DFT results

formula, symmetry, system, functional, remark, result
ZrHfO4, Pc, "Y–vacancy defect pair (Y_Zr–V_O), polar orthorhombic phase, Hf and Zr in alternate (001) planes, charge +2, spin 1/2, on the O site with 1 Hf and 2 Zr at a mean 2.11 Å, about C1 symmetry, nucleus: Zr with 7 O at 2.02 to 2.27 Å, 3.07 Å from the atom with the most spin", r²SCAN on HSE06 geometries, -, CQ(⁹¹Zr) -20.8 MHz; atomic spin population (Voronoi partitioning) -0.007 electrons
m-ZrO2, -, "Ir-for-Zr substitution, charge 0, spin 1/2, about C1 symmetry, nucleus: Zr with 7 O at 2.05 to 2.26 Å, 3.2 Å from the atom with the most spin", HSE06 hybrid DFT, not checked against measurements, CQ(⁹¹Zr) -19.7 MHz; EFG asymmetry parameter η 0.59